| Compound | Case | Method | Remark | Mean energy of the minority-spin C p level in the conduction band (above the valence band edge) [eV] | Bottom of the minority-spin C p level in the conduction band (above the valence band edge) [eV] | Top of the minority-spin C p level in the conduction band (above the valence band edge) [eV] | Filling of the minority-spin C p level in the conduction band [%] | Share on C of the minority-spin C p level in the conduction band [%] |
|---|---|---|---|---|---|---|---|---|
| P63mc AlN containing 3.0×10²¹ cm⁻³ of C_Al substitutional defects (6.25% of Al sites) | neutral dopants in periodic images, cell of undoped host at r2SCAN, Cs, no SOC | r2SCAN | not checked against measurements | 5.25 | 4.91 | 5.46 | 0.0 | 44 |